formula  symmetry  system  experimental value  method  result
LiAu2  #164  -  -  DFT-PBE  density 13.23 g/cm³; mean distance to the nearest neighbour 2.712 Å; lattice constant a 2.905 Å; lattice constant c 6.884 Å; mean distance from the Au site to its 12 nearest neighbours 2.908 Å
GaScAl2O6  Pmma  Pmma order with 33% unlike pairs  -  DFT-r2SCAN  density 4.696 g/cm³; mean distance to the nearest neighbour 1.876 Å; lattice constant a 5.158 Å; lattice constant b 7.479 Å; lattice constant c 4.852 Å
spinel cadmium indate  #227  -  density 6.92 g/cm³ (spinel, powder), a = 9.165 Å (spinel)  DFT-PBE  density 6.698 g/cm³; mean distance to the nearest neighbour 2.212 Å; lattice constant a 9.304 Å; mean distance from the In site to its 6 nearest neighbours 2.209 Å
ordered InGa0.5Al0.5Se3  #146  -  -  DFT-PBEsol  density 5.756 g/cm³; mean distance to the nearest neighbour 2.584 Å; lattice constant a 6.684 Å; lattice constant c 17.90 Å
gamma′-tetranickel nitride  -  +0.5% (110) biaxial strain  -  DFT-PBEsol  density 8.273 g/cm³; mean distance to the nearest neighbour 1.989 Å; shortest distance from Ni to its first shell of neighbours 1.838 Å; longest distance from Ni to its first shell of neighbours 2.613 Å; strain normal to the (110) plane -0.572 %
HfSnTi2O8  #3  -  -  DFT-PBEsol  density 5.711 g/cm³; mean distance to the nearest neighbour 1.946 Å; lattice constant a 5.449 Å; lattice constant b 5.460 Å; lattice constant c 5.756 Å; β of the conventional cell 117.8 °
In2AlP2As  #119  -  -  DFT-PBEsol  density 4.456 g/cm³; mean distance to the nearest neighbour 2.484 Å; lattice constant a 4.104 Å; lattice constant c 17.41 Å; mean distance from the Al site to its 4 nearest neighbours 2.405 Å
Ge2ZrSnO6  #160  -  -  DFT-PBEsol  density 5.363 g/cm³; mean distance to the nearest neighbour 2.001 Å; lattice constant a 5.750 Å; lattice constant c 14.64 Å; mean distance from the Ge site to its 3 nearest neighbours 1.997 Å
Pd3Fe  #59  -  -  DFT-PBE  density 10.61 g/cm³; mean distance to the nearest neighbour 2.726 Å; lattice constant a 4.446 Å; lattice constant b 5.528 Å; lattice constant c 4.777 Å; shortest distance from Pd to another atom 2.725 Å
ordered Ga2S1.5Te1.5  #12  -  -  r²SCAN+rVV10  density 5.239 g/cm³; mean distance to the nearest neighbour 2.473 Å; lattice constant a 19.67 Å; lattice constant b 3.646 Å; lattice constant c 6.762 Å; β of the conventional cell 97.84 °
LuAP (LuAlO3)  #12  -  LuAlO3 (perovskite, Pnma): density 8.34 g/cm³ (single crystal)  DFT-PBE  density 7.208 g/cm³; mean distance to the nearest neighbour 1.961 Å; lattice constant a 11.23 Å; lattice constant b 3.128 Å; lattice constant c 6.785 Å; β of the conventional cell 105.0 °
InGaS3  R3c  -  -  DFT-PBE  density 4.484 g/cm³; mean distance to the nearest neighbour 2.436 Å; lattice constant a 6.446 Å; lattice constant c 17.33 Å; mean distance from the S site to its 4 nearest neighbours 2.588 Å
titanium nitride (TiN)  #194  -  TiN (cubic, Fm-3m): density 5.44 g/cm³ (theoretical density)  DFT-PBEsol  density 5.532 g/cm³; mean distance to the nearest neighbour 2.104 Å; lattice constant a 2.910 Å; lattice constant c 5.064 Å; mean distance from the Ti site to its 6 nearest neighbours 2.104 Å
PdNiCu2Sn4  #164  -  -  DFT-PBEsol  density 8.738 g/cm³; mean distance to the nearest neighbour 2.587 Å; lattice constant a 4.037 Å; lattice constant c 10.32 Å; mean distance from the Cu site to its 8 nearest neighbours 2.651 Å
ordered Mg0.2Hg0.8Se  #119  -  -  DFT-PBEsol  density 7.138 g/cm³; mean distance to the nearest neighbour 2.634 Å; lattice constant a 4.335 Å; lattice constant c 30.24 Å; mean distance from the Se site to its 4 nearest neighbours 2.643 Å
IrSi2  #225  +1.2% uniaxial strain parallel to [001]  -  DFT-r2SCAN  density 9.003 g/cm³; mean distance to the nearest neighbour 2.460 Å; shortest distance from Si to its first shell of neighbours 2.460 Å; longest distance from Si to its first shell of neighbours 2.460 Å; mean transverse strain -0.581 %